Computed values

CuNi2P3V18 (P3)
functional: vdW-DF2
remark: doubtful: it includes the strain energy of another functional's geometry
energy of mixing from V6NiP and V6CuP in the P3 structure: -0.534 meV/atom